Simulation summary

C25H35NO4 in P1 was studied in r²SCAN+rVV10, where its shear modulus of elasticity equals 4.5 GPa, its E equals 11.7 GPa, its Poisson's ratio equals 0.30, its density equals 1.26 g/cm3, its hydrostatic bulk modulus equals 9.6 GPa and its A_U equals 2.1. Within r²SCAN+rVV10, Rb3Np3SnS8 in R-3m is found to have a formation enthalpy of -1.6 eV/atom. BiCuCa in F-43m was studied in HSE06, where its calculated E_g^dir equals 0.16 eV and its calculated band gap with SOC equals 0.00 eV. Within r²SCAN+rVV10, BiMgInBr6 in P-31c is found to have a calculated electronic band gap of 2.6 eV.